First-principles data

With r2SCAN, we obtain for Be2Si2P3Sb (C2) (in the unit cell of Be2Si2P3As) a computed band-gap energy of 0.84 eV.
With HSEsol, we obtain for BaCu2O2 (I41/amd) (+3% equibiaxial strain in (110), other strain components zero) a computed band-gap energy of 2.80 eV.
With HSE06, we obtain for Ca2HfNb3Ir4 (C222) a computed band-gap energy of 0.00 eV.
Calculations on In4NPSb2 (R3m) (under biaxial strain of +3% in the (0001) plane) with LDA yield a computed band-gap energy of 0.00 eV.
Calculations on GeI3F (Pnma) (at 4.5 GPa) with r2SCAN+D3(BJ) yield a computed band-gap energy of 2.05 eV.
Calculations on KIBr2 (R-3m) with SCAN yield a computed band-gap energy of 2.14 eV.
With r2SCAN, we obtain for CuAl2PTe2 (I-4m2) a computed band-gap energy of 1.00 eV.
Calculations on delafossite AgInO2 (R-3m) with GAM yield a computed band-gap energy of 0.47 eV. Measurements on it find a band gap of 2.0 eV.
With r2SCAN, we obtain for FeCo2PtNi4 (Pmmm) a computed band-gap energy of 0.00 eV.
With GW (G0W0@r2SCAN), we obtain for Gd2S3-type Sc2O3 a computed band-gap energy of 4.29 eV. As measured, Sc2O3 (cubic, Ia-3) has a band gap of 6.0 eV.
With rMGGAC, we obtain for MoMnGaC (P-3m1) a computed band-gap energy of 0.00 eV.
With DSH, we obtain for C6H15N3O7 (P21) a computed band-gap energy of 8.76 eV.
Calculations on CdZn2O3 (P3m1) with revPBE0 yield a computed band-gap energy of 1.85 eV.
With LDA, we obtain for As2TeSeBr2 (Pm) (Pm order with 46% unlike pairs) a computed band-gap energy of 0.80 eV.
With PBEsol, we obtain for CsInI3 (R-3) a computed band-gap energy of 0.00 eV.
Calculations on palmierite-type Sr3V2O8 (ε = +1.5% along [1-100], all other strain components zero) with rSCAN yield a computed band-gap energy of 3.99 eV. Experimentally, unstrained Sr3V2O8 (rhombohedral, R-3m) has an optical gap of 3.85 eV (fundamental absorption boundary, optical absorption).